Relaxed structures from a DFT study of the etch step HF(g) → F (on 3 Ni) + H (on 3 Ni) (HF breaking its H-F bond) on bare Ni(111)

They can include metastable forms and reference structures, such as a clean host or a free molecule. Learned potentials proposed many of the starting structures, and made any amorphous part.

A slab (FHNi64, net moment 50.6 μB), relaxed in r2SCAN+rVV10 with the first 32 atoms held:
66
Lattice="9.8011 0 0 -4.9006 8.488 0 0 0 22.5" pbc="T T F"
Ni 0 1.415 6
Ni 2.45 1.415 6
Ni 4.901 1.415 6
Ni 7.351 1.415 6
Ni -1.225 3.537 6
Ni 1.225 3.537 6
Ni 3.675 3.537 6
Ni 6.126 3.537 6
Ni -2.45 5.659 6
Ni 0 5.659 6
Ni 2.45 5.659 6
Ni 4.901 5.659 6
Ni -3.675 7.781 6
Ni -1.225 7.781 6
Ni 1.225 7.781 6
Ni 3.675 7.781 6
Ni 1.225 0.707 8.001
Ni 3.675 0.707 8.001
Ni 6.126 0.707 8.001
Ni 8.576 0.707 8.001
Ni 0 2.829 8.001
Ni 2.45 2.829 8.001
Ni 4.901 2.829 8.001
Ni 7.351 2.829 8.001
Ni -1.225 4.951 8.001
Ni 1.225 4.951 8.001
Ni 3.675 4.951 8.001
Ni 6.126 4.951 8.001
Ni -2.45 7.073 8.001
Ni 0 7.073 8.001
Ni 2.45 7.073 8.001
Ni 4.901 7.073 8.001
Ni -1.217 2.118 9.986
Ni 1.231 2.118 9.99
Ni 3.682 2.118 9.992
Ni 6.133 2.119 9.993
Ni -2.442 4.24 9.988
Ni 0.006 4.244 10.004
Ni 2.456 4.24 9.994
Ni 4.909 4.24 9.993
Ni -3.668 6.363 9.987
Ni -1.215 6.36 10.004
Ni 1.228 6.36 10.006
Ni 3.683 6.363 9.991
Ni -4.894 8.485 9.993
Ni -2.444 8.483 9.991
Ni 0.007 8.483 9.994
Ni 2.458 8.485 9.992
Ni 0.007 1.409 11.974
Ni 2.458 1.41 11.976
Ni 4.91 1.413 11.976
Ni 7.361 1.411 11.977
Ni -1.226 3.523 11.962
Ni 1.239 3.523 11.973
Ni 3.687 3.531 11.977
Ni 6.136 3.533 11.98
Ni -2.453 5.65 11.964
Ni 0.014 5.657 12.034
Ni 2.473 5.654 11.973
Ni 4.911 5.655 11.977
Ni -3.668 7.775 11.975
Ni -1.221 7.785 11.973
Ni 1.241 7.787 11.973
Ni 3.684 7.776 11.977
H -0.937 5.076 14.242
F -0.147 5.559 14.383

A slab (FHNi64, net moment 50.6 μB), relaxed in r2SCAN+rVV10 with the first 32 atoms held:
66
Lattice="9.8011 0 0 -4.9006 8.488 0 0 0 22.5" pbc="T T F"
Ni 0 1.415 6
Ni 2.45 1.415 6
Ni 4.901 1.415 6
Ni 7.351 1.415 6
Ni -1.225 3.537 6
Ni 1.225 3.537 6
Ni 3.675 3.537 6
Ni 6.126 3.537 6
Ni -2.45 5.659 6
Ni 0 5.659 6
Ni 2.45 5.659 6
Ni 4.901 5.659 6
Ni -3.675 7.781 6
Ni -1.225 7.781 6
Ni 1.225 7.781 6
Ni 3.675 7.781 6
Ni 1.225 0.707 8.001
Ni 3.675 0.707 8.001
Ni 6.126 0.707 8.001
Ni 8.576 0.707 8.001
Ni 0 2.829 8.001
Ni 2.45 2.829 8.001
Ni 4.901 2.829 8.001
Ni 7.351 2.829 8.001
Ni -1.225 4.951 8.001
Ni 1.225 4.951 8.001
Ni 3.675 4.951 8.001
Ni 6.126 4.951 8.001
Ni -2.45 7.073 8.001
Ni 0 7.073 8.001
Ni 2.45 7.073 8.001
Ni 4.901 7.073 8.001
Ni -1.219 2.118 9.992
Ni 1.232 2.118 9.995
Ni 3.682 2.118 9.994
Ni 6.132 2.119 9.995
Ni -2.443 4.241 9.992
Ni 0.007 4.24 9.991
Ni 2.457 4.24 9.995
Ni 4.907 4.24 9.994
Ni -3.67 6.363 9.988
Ni -1.219 6.362 9.993
Ni 1.231 6.362 9.993
Ni 3.683 6.362 9.994
Ni -4.893 8.484 9.994
Ni -2.444 8.484 9.993
Ni 0.006 8.484 9.995
Ni 2.457 8.484 9.993
Ni 0.008 1.411 11.978
Ni 2.459 1.409 11.978
Ni 4.909 1.411 11.978
Ni 7.36 1.41 11.978
Ni -1.219 3.531 11.975
Ni 1.233 3.532 11.98
Ni 3.685 3.532 11.978
Ni 6.136 3.533 11.981
Ni -2.444 5.654 11.968
Ni 0.008 5.655 11.976
Ni 2.459 5.654 11.977
Ni 4.911 5.655 11.976
Ni -3.667 7.775 11.976
Ni -1.218 7.774 11.98
Ni 1.233 7.777 11.978
Ni 3.684 7.777 11.978
H -1.236 4.972 14.066
F -0.913 4.892 14.943
